First-principles data

At the r2SCAN+rVV10 level, C14H13BrO4 (P-1) shows an energy spacing of the two uppermost valence bands of 0.00 eV.

At the r2SCAN level, Hf2NiRuSb2 (I-42d, #122) shows an energy spacing of the two uppermost valence bands of 0.12 eV.